{"compound": "(10-10) AuBi2Sb surface", "space_group": "#166", "system": "6.2 Å film", "method": "DFT-r2SCAN", "specific surface energy [J/m²]": 0.38}
{"compound": "CaPtGe", "space_group": "#198", "method": "BEEF-vdW", "calculated band gap [eV]": 0.00}
{"compound": "Fe4Pt3Ni", "space_group": "P4/mmm", "system": "(110) surface, 5.6 Å film", "method": "DFT-PBEsol", "average nearest-neighbour interatomic distance [angstrom]": 2.540, "vertical distance between the film's topmost and bottommost nuclei [angstrom]": 3.793, "min. internuclear distance [angstrom]": 2.374}
{"compound": "BiAsSe", "space_group": "#62", "system": "tellurium substituting for arsenic, 1 in 8", "method": "DFT-r2SCAN", "a [angstrom]": 8.451, "b-axis lattice constant [angstrom]": 3.880, "c-axis length [angstrom]": 10.23, "average distance from the impurity site to the 3 nearest atoms [angstrom]": 2.857, "ΔV_atom/V_atom [%]": 1.587}